Computed values

GGA-PBEsol run on Zn2GdGe2 (I4/mmm, tetragonal), in the GdCu2Ge2 lattice finished: total magnetic moment per atom = 1.39 μ_B/atom